First-principles data

| Formula | Symmetry | Theory | Remark | Result |
|---|---|---|---|---|
| ScZr4 | Imma | DFT (r2SCAN) | - | electric field gradient (EFG) Vzz at scandium nuclei 1.44 ×10²¹ V/m²; (Vxx − Vyy)/Vzz at the Sc site 0.69; Sc NQCC (absolute value) 7.67 MHz; maximum scandium nuclear quadrupole resonance (NQR) frequency 1.56 MHz |
| Pt6In2H | Fm-3m | DFT (r2SCAN) | - | hydrogen 1s occupation number per atom 1.1; H 1s-band center vs. EF (occupied states) -8.19 eV |
| NiPt | P-1 | DFT (r2SCAN) | metallic, and in good metals electrons carry most of the heat | Pugh's ratio B/G 2.62; longitudinal wave velocity 4.56 km s⁻¹; transverse sound velocity 2.30 km s⁻¹; average speed of sound 2.58 km s⁻¹; Debye temperature TD 324 K; minimum lattice contribution to the thermal conductivity 0.91 W/m·K |
| Pr2NiGa12 | P4/nbm | DFT (r2SCAN) | - | G 52.7 GPa; E 129 GPa; Poisson's ratio 0.23; crystallographic density Dx 7.00 g/cc; incompressibility K 78.3 GPa; universal anisotropy 0.09 |
| Li2PdF4 | P21/c | hybrid DFT (HSE06) | - | computed Eg^dir 2.99 eV; computed Eg (with SOC) 2.95 eV |
| Ni2Ir | Immm | DFT (r2SCAN) | - | site-resolved magnetic moment (Ni) 0.86 μ_B; site-resolved magnetic moment (Ir) 0.82 μ_B |
| HfTiAs2 | P-3m1 | DFT (r2SCAN) | - | imaginary part of the interband dielectric function at 0.5 eV 53; imaginary part of the interband dielectric function at 0.75 eV 43; imaginary part of the interband dielectric function at 1 eV 37; imaginary part of the interband dielectric function at 1.25 eV 35; imaginary part of the interband dielectric function at 1.5 eV 23; imaginary part of the interband dielectric function at 2 eV 16 |
| BaMnVF7 | C2/c | r2SCAN+U | - | formation energy from the elements -3.4 eV per atom |
| Sc2AlCrS6 | R3 | DFT (r2SCAN) | - | linear pressure coefficient of Eg 14.6 meV/GPa; computed derivative of the band gap with respect to ln V -1.35 eV; computed volume deformation potential of the minimum direct band gap -0.73 eV; normalized volume derivative of the magnetic moment, (V/M)(dM/dV) 0.37; incompressibility K 92.1 GPa |
| K2NiF4-type K2FeF4 | - | r2SCAN+U | - | G 20.7 GPa; E 54.5 GPa; Poisson's ratio 0.31; crystallographic density Dx 3.11 g/cc; incompressibility K 48.5 GPa; universal anisotropy 0.93 |
| Bi5O7F | C2/m | r2SCAN+rVV10 shifted to the HSE06 gap | - | n (λ = 589 nm, E at 16° to c) 2.33; refractive index n at 11° from [100] (λ = 589 nm) 2.36; n (E ∥ b, λ = 589 nm) 2.39 |
| CrMn6Co5 | Cmmm | DFT (r2SCAN) | - | magnetization 1.75 T; spin polarization at EF 78 % |